DFT results

compound & symmetry & method & energy above the ground-state hull [meV per atom] & mass per unit volume [g/cm³] \\
\hline
C4H6FeO6 & P2_12_12_1, No. 19 & r2SCAN+U+rVV10 & 116 & 2.22 \\